First-principles data

Crystal	Symmetry	Case	Theory	Result
A15 Ta3Sn	-	Sb_{Ta} center, 1 out of 24	r2SCAN+SOC	near-Fermi-level density of states (DOS, window half-width ≈ 0.4 eV) 0.725 states/eV per atom
As2 Bi3 Sb1 Y6	P-1, no. 2	neutral Sb_{As} center, pure-element reservoirs, 36-atom supercell	DFT-PBEsol	defect formation energy 0.7 eV